Simulation summary

[PET-OMAD-S (machine-learned potential)] K3Cl2Br (space group I4/mmm), +3% uniaxial strain along [110], other dimensions held: energy relative to the unstrained cell = 3.074 meV/atom, uniaxial stress, positive in tension = 0.949 GPa